Formula & Symmetry & System & Functional & Result & experiment \\
\hline
GeIrP & Pmn2₁ & - & PET-OMAD-S (machine-learned potential) & G_VRH 108.6 GPa; Young's modulus E in the Hill approximation 269.7 GPa; VRH Poisson's ratio 0.242; polycrystalline longitudinal elastic wave velocity vl 5.524 km s⁻¹; polycrystalline transverse sound velocity 3.221 km s⁻¹; θD from elastic constants 425.3 K & - \\
2H-CSi & - & - & PBEsol+D3(BJ) & G_VRH 185.3 GPa; Young's modulus E in the Hill approximation 435.8 GPa; single-crystal elastic constant C11 506.3 GPa; single-crystal elastic constant C12 113.8 GPa; single-crystal elastic constant C13 55.60 GPa; single-crystal elastic constant C33 556.2 GPa & CSi (phase not stated): shear modulus 170 GPa (polycrystal, 298 K); CSi (α, P63mc): Young's modulus 410 GPa (ceramic, sintered) \\
ordered Cd₀.₅Hg₀.₅Te & P3m1 & 1/1 superlattice & Stillinger-Weber (force field) & G_VRH 17.09 GPa; Young's modulus E in the Hill approximation 45.21 GPa; VRH Poisson's ratio 0.323; polycrystalline longitudinal elastic wave velocity vl 3.059 km s⁻¹; polycrystalline transverse sound velocity 1.566 km s⁻¹; θD from elastic constants 161.5 K & - \\
Cu₂Ni₂RhTi & Imm2 & 1/1 superlattice & HSE06 & G_VRH 75.06 GPa; Young's modulus E in the Hill approximation 198.9 GPa; highest phonon frequency at q = 0 for the cell used in the calculation 414.6 1/cm; VRH Poisson's ratio 0.325; polycrystalline longitudinal elastic wave velocity vl 5.679 km s⁻¹; polycrystalline transverse sound velocity 2.893 km s⁻¹ & - \\